Calculated properties

Formula & Space group & Case & experiment & Functional & Remark & Calculated minimum direct energy gap [eV] \\
\hline
Hf2ZrTiO8 & Cmmm & - & - & HSEsol & - & 4.248 \\
rock-salt SiC & Fm-3m, #225 & - & SiC (cubic, F-43m): smallest direct gap 6.0 eV (300 K) & GFN1-xTB (tight binding) & - & 6.025 \\
antifluorite Na$_2$S & Fm-3m, #225 & - & - & PBEsol+D3(BJ) & - & 2.622 \\
Zn$_4$SeTe$_3$ & I-42m, #121 & - & - & PBE+D3 & - & 1.129 \\
ZrTiSrBaO$_6$ & Pmmm, #47 & at the lattice parameters of BaSrHfZrO$_6$ & - & PBE & - & 2.248 \\
In2Ga2SSe3 & P3m1 & -3% uniaxial strain along [11-20] & - & GW (G0W0@PBEsol) & - & 1.358 \\
Al4Se3S & P3m1 & - & - & r2SCAN+D3(BJ) & - & 2.766 \\
SnHfZnMgO$_6$ & R3, #146 & +1.2% [0001] uniaxial strain & - & r2SCAN & - & 3.920 \\
Zn$_2$Mg$_2$S$_3$Se & P3m1, #156 & (0001) in-plane biaxial strain of +1.6% & - & GLLB-SC & - & 3.318 \\
Al$_3$InO$_6$ & R3, #146 & (0001) in-plane biaxial strain of -1% & - & HSE06@PBE & - & 5.626 \\
Ga$_2$BiLaO$_6$ & P4/mmm, #123 & at 10 GPa & - & PBE0@PBE & - & 5.200 \\
Mo$_2$W$_2$S$_3$Se$_5$ & P3m1, #156 & (0001) in-plane biaxial strain of -1.6% & - & PBE & - & 1.219 \\
CdI2 & - & sheet, +0.8% biaxial strain in its plane & - & PBE+D3 & - & 2.663 \\
Ge$_2$Si & C2/m, #12 & (010) in-plane biaxial strain of -0.5% & - & GFN1-xTB (tight binding) & doubtful: the gap is so narrow that the bands may be crossed or inverted & 0.044 \\
Zn$_5$MgO$_6$ & P3m1, #156 & +2% uniaxial deformation along [1-100], cell otherwise fixed & - & PBEsol & - & 0.924 \\
C$_5$SiN$_8$ & I-4, #82 & - & - & GLLB-SC & - & 2.065 \\
SnZnO$_2$ & P4mm, #99 & at the lattice parameters of CdSnO$_2$ & - & PBE+D3 & - & 1.839 \\
Hg$_2$Pb$_3$S$_5$ & C2/m, #12 & - & - & vdW-DF-cx & - & 0.758 \\
MoSeTe & P-3m1, #164 & - & - & LDA & - & 1.313 \\
Li2ZrTeO6 & R3 & - & - & PBE & - & 3.168 \\
Mg$_2$CaSb$_2$ & P-3m1, #164 & +0.5% [11-20] uniaxial strain & - & revPBE & - & 1.429 \\
MoSe2 & - & sheet & - & HSE06@PBE & - & 2.091 \\
Te$_2$Se$_7$ & P1, #1 & - & - & HSE06@PBE & - & 0.693 \\
ScGa2BN4 & P3m1 & - & - & HSE06 & - & 3.633 \\
PbBi2Se4 & - & sheet, +3% uniaxial strain in its plane, at right angles to a shortest lattice vector & - & HSE06@PBE & - & 1.509 \\
rutile TiO$_2$ & - & +2% [001] uniaxial strain & unstrained TiO2 (rutile, P42/mnm): smallest direct gap 3.2 eV & GW (G0W0@PBE) & - & 3.140 \\
BaSrCd4As4 & P-3m1 & at 1 GPa & - & PBE0@PBE & - & 1.470 \\
2H-PbI$_2$ & P-3m1, #164 & (0001) in-plane biaxial strain of -3% & unstrained PbI2 (P-3m1): band gap 2.3 eV & GW (G0W0@PBE) & - & 3.129 \\
Sr2ZrTiO6 & Fm-3m & - & - & HSE06 & - & 3.867 \\
TiCaO$_3$ & Pm-3m, #221 & at the lattice parameters of PbTiO$_3$ & unstrained TiCaO3 (orthorhombic perovskite, Pnma): smallest direct gap 3.5 eV (Gamma-Gamma, approximate) & PBEsol0 & - & 4.358 \\
NaNO2 & Imm2 & -3.6% biaxial strain in the (100) plane, other dimensions held & unstrained NaNO2 (Imm2): optical gap 3.14 eV (single crystal, 298 K, approximate, optical absorption edge) & PBE0@PBE & - & 5.434 \\
Mg$_4$SrBaSb$_4$ & P-3m1, #164 & at the lattice parameters of BaSrMg$_4$Bi$_4$ & - & HSE06@PBE & - & 1.844 \\